First-principles data

Q: What does DFT-HSE06 give for interstitial F in trigonal tellurium (chemical potentials referenced to the elemental phases) (remark: an unsure finite-size correction; a lower state may be missing; not checked against measurements)?
A: The defect formation energy with E_F halfway between the VBM and CBM is -1.34 eV, the favored charge state for the Fermi level at the gap center is 1 e, the defect formation energy ΔH_D,q (q = +1, E_F = E_V) is -1.70 eV and the defect formation energy ΔH_D,q (q = -1, E_F = E_V) is -0.96 eV.